DFT results

- monoclinic CrSeI (P21/m, no. 11): PBEsol+DMFT largest lasting moment of a d shell in the paramagnet 3.295 μB, largest instantaneous moment of a d shell 3.494 μB
- tetragonal La2Pt4Al3Si (P-4m2, no. 115): r2SCAN lattice constant a 4.336 Å, lattice constant c 10.19 Å
- CeAl, thin (110)-oriented layer, ~9 Å thick: rVV10 density of states within about 0.2 eV of the Fermi level 2.705 states/eV per atom, spin polarisation near the Fermi level 60.41 %, largest spin moment on one atom 1.015 μB
- orthorhombic Ca3VN3 (Cmcm, no. 63), vanadium-site titanium (Ti_V), 1-in-4 replacement: PBEsol+DMFT largest lasting moment of a d shell in the paramagnet 0.421 μB, largest instantaneous moment of a d shell 1.574 μB
- InGa3Al2N6 (C2), C substituting for N (site 1 of 3), 1 in 18: PBEsol net spin moment of the cell 1 μB, largest spin moment on one atom 0.318 μB
- RuAl8, thin (100)-oriented layer, ~13 Å thick ({110} of the parent cubic lattice): HISS calculated band gap 0.00 eV
- triclinic In7P4Sb3 (P1, no. 1), neutral antimony-on-phosphorus antisite (SbP) (site 4 of 4), 28-atom cell, μ_i = μ_i(pure element): LDA (remark: doubtful: it includes the strain energy of another functional's geometry) defect formation energy 0.07 eV
- Pd3Te2 (Ibam), (010) surface, 16.4 Å film: r2SCAN work function 4.66 eV
- monoclinic Zr2TaSe6 (C2/m, no. 12), atomically thin sheet, 2-layer slab: HSE06+D3(BJ) calculated band gap 0.00 eV
- rhombohedral ordered Cd0.6Hg0.2Zn0.2S (R3m, no. 160), (11-20) surface plane, 8.1 Å slab: r2SCAN calculated smallest direct gap 1.853 eV
- Si11C (Pmm2), neutral Si vacancy (site 7 of 7), 48-atom cell, Si-rich: PBEsol defect formation energy 1.79 eV
- tetragonal AgSn4Sb5 (I4/mmm, no. 139), (110) surface plane, 12.0 Å slab: HSE12s work function 4.62 eV
- Hf3Zn2 (P4/mmm), (101) surface, 9.5 Å film: PBEsol work function 4.08 eV
- rhombohedral Ba2CuZn (R3m, no. 160), (11-20) surface plane, 6.7 Å slab: r²SCAN+SOC (remark: doubtful: it includes the strain energy of another functional's geometry) surface energy 0.52 J/m2
- monoclinic PtS2Cl2 (C2/m, no. 12), atomically thin sheet, 3-layer slab: r²SCAN+D3(BJ) cleavage energy 0.31 J/m2
- tetragonal Th2NBiO (I-4m2, no. 119): OFR2 volume 21.2 Å³/atom
- monoclinic Ta2W5 (C2/m, no. 12): r²SCAN+SOC density of states within about 0.4 eV of the Fermi level 0.402 states/eV per atom
- C15b HfNi5: PBEsol net moment 0.05 μB/atom
- NbPd9Ag2 (P4/mmm): HSE06 density of states within about 0.4 eV of the Fermi level 0.511 states/eV per atom
- Rh4Ni (I4/mmm), neutral Ni vacancy, 25-atom cell, Rh-rich: r2SCAN defect formation energy 1.61 eV
- orthorhombic RuCo2Rh6 (Immm, no. 71): TM net moment 0.23 μB/atom
- orthorhombic Sr2Ag5Zn5 (Pmmm, no. 47), strontium-site barium (BaSr) (next to 10 Ag and 8 Zn), 1-in-4 replacement: r²SCAN+D3(BJ)-ATM density of states within about 0.4 eV of the Fermi level 0.415 states/eV per atom
- wurtzite-stannite Cu2ZnGeS4 (Pmn21, no. 31), germanium-site tin (SnGe), 1-in-4 replacement: HSE06 calculated widest gap near the Fermi level 1.664 eV, calculated gap between filled and empty levels 1.664 eV; vs measured: undoped Cu2ZnGeS4 (wurtz-stannite, Pmn21): band gap 2.25 eV (direct)
- V5RuFe4 (P4/mmm): PBEsol lattice constant a 2.879 Å, lattice constant c 14.24 Å, density 8.145 g/cm³, mean distance to the nearest neighbour 2.469 Å, shortest distance between two atoms 2.448 Å